Computed values

Compound & Symmetry & Case & Functional & Result \\
\hline
orthorhombic Ca2 In1 Pd1 & Cmmm & - & GGA-PBEsol & N(E) within ~0.4 eV of E$_{F}$ 0.511 states/eV per atom \\
trigonal Pd9 Ta2 V1 & P-3m1 & - & r²SCAN & N(E) within ~0.4 eV of E$_{F}$ 0.717 states/eV per atom; spin polarization near the Fermi level 34.42 %; ω$_{max}$(Γ) of the simulation cell 222.5 1/cm; max. atomic spin moment m$_{s}$ 2.511 μ_B; mixing enthalpy with respect to Pm-3m VPd$_{3}$ and Pm-3m TaPd$_{3}$ -91.41 meV/atom \\
monoclinic Al2 Ga1 V3 Zn6 & C2/m & 4 GPa & r²SCAN & N(E) within ~0.4 eV of E$_{F}$ 0.321 states/eV per atom \\
monoclinic Co1 Ni4 Pt1 & P2/m & - & rVV10 & N(E) within ~0.4 eV of E$_{F}$ 1.389 states/eV per atom; spin polarization near the Fermi level -60.54 %; max. atomic spin moment m$_{s}$ 1.721 μ_B \\
orthorhombic Cr2 Mn1 Mo3 V6 & Cmmm & +2.4% axial strain in the [010] direction & LDA & N(E) within ~0.4 eV of E$_{F}$ 0.789 states/eV per atom \\
monoclinic Au4 Ba1 Ca2 Sr1 Zn4 & C2/m & - & HSE & N(E) within ~0.4 eV of E$_{F}$ 0.488 states/eV per atom; mixing enthalpy with respect to P-3m1 BaCaAu$_{2}$Zn$_{2}$ and P-3m1 SrCaAu$_{2}$Zn$_{2}$ 2.448 meV/atom \\
monoclinic Ga1 In2 P3 Y6 & C2/m & - & r²SCAN+SOC & N(E) within ~0.4 eV of E$_{F}$ 0.440 states/eV per atom \\
In4PAsSb2 & Cm & - & HSE & N(E) within ~0.4 eV of E$_{F}$ 0.039 states/eV per atom \\
tetragonal C1 La1 Si2 W2 & P4/mmm & - & LDA & N(E) within ~0.4 eV of E$_{F}$ 0.437 states/eV per atom \\
orthorhombic As4 La2 Ni1 Pd3 & C222 & - & GGA-PBEsol & N(E) within ~0.4 eV of E$_{F}$ 0.404 states/eV per atom; ω$_{max}$(Γ) of the simulation cell 229.4 1/cm; mixing enthalpy with respect to I4/mmm LaNi$_{2}$As$_{2}$ and I4/mmm LaPd$_{2}$As$_{2}$ 14.03 meV/atom \\
MoGaO4 & I41md & - & GGA-PBEsol & N(E) within ~0.4 eV of E$_{F}$ 0.398 states/eV per atom; spin polarization near the Fermi level 41.70 %; G$_{H}$ 87.10 GPa; isotropic Young's modulus in the Voigt–Reuss–Hill (VRH) scheme 230.7 GPa; second-order elastic constant C$_{11}$ 360.4 GPa; second-order elastic constant C$_{12}$ 101.8 GPa \\
LaZn2 & P6/mmm & - & WC & N(E) within ~0.4 eV of E$_{F}$ 0.939 states/eV per atom \\